## Fe₈Co₂Ga (space group R3m, no. 160)
DFT (r2SCAN) results
formation energy per atom: -0.12 eV per atom

## Y₄TiN₅ (space group I4/mmm, no. 139), (110) facet
DFT (r2SCAN) results
surface energy γ: 0.89 J m-2